First-principles data

Q: What does r2SCAN meta-GGA give for ScHfZr4Ge4 [#83]?
A: The max. atomic moment is 0.18 μ_B, the magnetisation μ0M is 0.05 T and the abs(P(EF)) is 12 %.

Task: estimate the r2SCAN+U result for Fe2Al4Si5O18 [#66] (remark: the magnetic order is undecided).
Answer: max. atomic moment 3.52 μ_B, magnetisation μ0M 0.00 T and energetic preference for ferromagnetism over the lowest-lying alternative ordering -1 meV per magnetic atom

Task: estimate the r2SCAN+U result for Mn2V3O8 [#212] (remark: the magnetic order is undecided).
Answer: max. atomic moment 4.00 μ_B, magnetisation μ0M 1.00 T and energetic preference for ferromagnetism over the lowest-lying alternative ordering 0.0 meV per magnetic atom

Q: What does r2SCAN meta-GGA give for FeIr2 [#71]?
A: The max. atomic moment is 3.00 μ_B, the magnetisation μ0M is 0.75 T, the abs(P(EF)) is 15 % and the energetic preference for ferromagnetism over the lowest-lying alternative ordering is 45 meV per magnetic atom.